{"formula": "Rb3BiF6", "sg": "R3", "case": "neutral O interstitial, 30-atom cell, from the pure elements", "xc": "HSE", "formation energy E_f [eV]": 2.5}
{"formula": "In5AlP5Sb", "sg": "#156", "case": "sulfur on the phosphorus site (site 2 of 5), 1-in-15 replacement", "xc": "OFR2", "remark": "doubtful: it includes the strain energy of another functional's geometry", "energy of substitution [eV]": 0.2}
{"formula": "YRh2GaSi", "sg": "P4/nmm", "xc": "PET-OMat-S (machine-learned potential)", "remark": "without LO-TO splitting", "highest Γ-point phonon frequency [cm⁻¹]": 422}
{"formula": "Ra2AsI", "sg": "#166", "case": "neutral iodine self-interstitial, 28-site supercell", "xc": "TASK", "remark": "doubtful: differences from other cells or methods may come from unequal k-meshes, smearings or other settings", "maximum spin magnetic moment on a single atom [μB]": 0.353}
{"formula": "NbRu2Ni", "sg": "#123", "case": "tantalum on the niobium site, 1-in-8 replacement", "xc": "r²SCAN", "near-Fermi-level density of states (DOS, window half-width ≈ 0.4 eV) [states/eV per atom]": 0.778}
{"formula": "FePt2Au", "sg": "R-3m", "case": "(11-20) surface, 6.9 Å film", "xc": "r²SCAN", "average nearest-neighbor distance [Å]": 2.600, "slab thickness between the outermost nuclei [Å]": 5.694, "minimum interatomic distance [Å]": 2.509}
{"formula": "Al5InGa2Te4Se4", "sg": "#6", "xc": "mTASK", "computed band gap [eV]": 2.0}
{"formula": "YPdAuIn", "sg": "#216", "case": "neutral antisite yttrium on the indium sublattice, relative to the pure elements, supercell of 32 atoms", "xc": "MS-PBEl", "remark": "doubtful: it includes the strain energy of another functional's geometry", "formation energy E_f [eV]": -0.3}
{"formula": "Zr3NbSi4C8", "sg": "#6", "xc": "GGA-PBEsol", "near-Fermi-level density of states (DOS, window half-width ≈ 0.4 eV) [states/eV per atom]": 0.219}
{"formula": "rock salt titanium(III) nitride", "case": "cerium on the titanium site, 1-in-16 replacement", "xc": "HSE", "remark": "doubtful: the cell isn't fully relaxed", "energy of substitution [eV]": 2.4}
{"formula": "Zr5Co2Ga", "sg": "#140", "case": "tin on the gallium site, 1-in-4 replacement", "xc": "PET-OMat-S (machine-learned potential)", "energy of substitution [eV]": 0.0}
{"formula": "Al4GaB7P12", "sg": "#156", "case": "middle dopant–dopant configuration", "xc": "B3PW91", "computed widest gap in the density of states around E_F [eV]": 1.407, "computed energy of the lowest unoccupied state relative to the highest occupied state [eV]": 1.407}
{"formula": "BaSb2O6", "sg": "P-31m", "xc": "HSE", "elastic stiffness constant C44 [GPa]": 34.14, "Poisson's ratio (Voigt–Reuss–Hill average)": 0.301, "longitudinal sound velocity v_l (polycrystalline) [km s⁻¹]": 5.305, "transverse wave speed c_T in a polycrystalline solid [km s⁻¹]": 2.833, "θ_D from the mean sound velocity [K]": 375.5}
{"formula": "KN3", "sg": "R-3m", "case": "(11-20) surface, 10.3 Å film", "xc": "mBEEF", "remark": "doubtful: it includes the strain energy of another functional's geometry", "γ_surf [J m⁻²]": 0.2}
{"formula": "ScSb3Se4Te2", "case": "cadmium on the antimony site (site 3 of 3) in a sheet, 1-in-6 replacement", "xc": "GGA-PBEsol", "remark": "doubtful", "WF [eV]": 5.8}
{"formula": "SrZn3(100) slab", "sg": "#12", "case": "10.6 Å thin film", "xc": "r2SCAN+rVV10", "WF [eV]": 3.0}
{"formula": "YZr2N3", "sg": "#164", "xc": "r2SCAN-L", "remark": "doubtful: it includes the strain energy of another functional's geometry", "ΔH_f [eV per atom]": -1.9}
{"formula": "Cu2In2S3Te", "sg": "C2", "case": "Ag substituting for Cu, 1 in 8", "xc": "r2SCAN+SOC", "computed widest gap in the density of states around E_F [eV]": 0.335, "computed energy of the lowest unoccupied state relative to the highest occupied state [eV]": 0.335}
{"formula": "Ti5Mo3C2N2", "sg": "#5", "xc": "r²SCAN", "near-Fermi-level density of states (DOS, window half-width ≈ 0.4 eV) [states/eV per atom]": 0.599}
{"formula": "Au2Cu3In(10-10) slab", "sg": "#189", "case": "4.2 Å thin film", "xc": "GGA-PBEsol", "remark": "doubtful", "near-Fermi-level density of states (DOS, window half-width ≈ 0.2 eV) [states/eV per atom]": 0.276}
{"formula": "BaSr2Pd2(100) slab", "sg": "#36", "case": "4.5 Å thin film", "xc": "GGA-PBEsol", "WF [eV]": 2.1}
{"formula": "Zr8Ni", "sg": "#139", "xc": "r²SCAN", "near-Fermi-level density of states (DOS, window half-width ≈ 0.4 eV) [states/eV per atom]": 1.386}
{"formula": "KCr5S8", "sg": "C2/m", "case": "neutral K interstitial, 28-atom cell, from the pure elements", "xc": "SCAN+rVV10", "remark": "not the ground state; doubtful: it includes the strain energy of another functional's geometry", "formation energy E_f [eV]": 0.4}
{"formula": "La2MnAuN", "sg": "#123", "case": "neutral lanthanum monovacancy, 30-site supercell", "xc": "HSE", "net spin magnetic moment per cell [μB]": 21.43, "maximum spin magnetic moment on a single atom [μB]": 3.702}
{"formula": "TiIr2Cu", "sg": "#123", "case": "neutral titanium monovacancy, 32-site supercell", "xc": "DFT-LDA", "near-Fermi-level density of states (DOS, window half-width ≈ 0.4 eV) [states/eV per atom]": 0.845}
{"formula": "SrCaRhGa", "sg": "#160", "xc": "PET-OMAD-S (machine-learned potential)", "G_VRH [GPa]": 15.51, "Young's modulus (Voigt–Reuss–Hill average) [GPa]": 40.72, "elastic stiffness constant C11 [GPa]": 65.55, "elastic stiffness constant C12 [GPa]": 40.10, "elastic stiffness constant C13 [GPa]": 14.81, "elastic stiffness constant C33 [GPa]": 60.41}
{"formula": "Ba2InGa7", "sg": "P-4m2", "case": "neutral Ga vacancy (site 4 of 5), 30-atom cell", "xc": "r²SCAN", "average outward displacement of the defect's nearest neighbors [Å]": -0.064, "maximum host-atom displacement [Å]": 0.080}
{"formula": "ScHfZn2", "sg": "#123", "xc": "GGA-PBEsol", "near-Fermi-level density of states (DOS, window half-width ≈ 0.2 eV) [states/eV per atom]": 0.819, "⟨v_F⟩ [10⁵ m/s]": 2.655, "G_VRH [GPa]": 46.82, "Young's modulus (Voigt–Reuss–Hill average) [GPa]": 122.0, "elastic stiffness constant C11 [GPa]": 132.2, "elastic stiffness constant C12 [GPa]": 87.17}
{"formula": "Mg2PdAu8(110) slab", "sg": "#12", "case": "3.9 Å thin film", "xc": "r²SCAN", "remark": "doubtful: the cells may differ in a second way, such as a distortion that only some of them made, so their differences needn't come from the stated change", "near-Fermi-level density of states (DOS, window half-width ≈ 0.2 eV) [states/eV per atom]": 0.320}
{"formula": "MgScNi", "sg": "#123", "xc": "SevenNet-0 (machine-learned potential)", "remark": "doubtful: it relaxed to a cell whose proportions differ from the given one's by over 8%", "ΔH_f [eV per atom]": -0.3}
{"formula": "ordered Zr1.875Ti0.125Co", "sg": "#44", "xc": "OFR2", "near-Fermi-level density of states (DOS, window half-width ≈ 0.4 eV) [states/eV per atom]": 1.128}
{"formula": "RhPt5In2", "sg": "Pbam", "case": "neutral Pt-on-Rh antisite, 32-atom cell", "xc": "WC", "near-Fermi-level density of states (DOS, window half-width ≈ 0.4 eV) [states/eV per atom]": 0.776}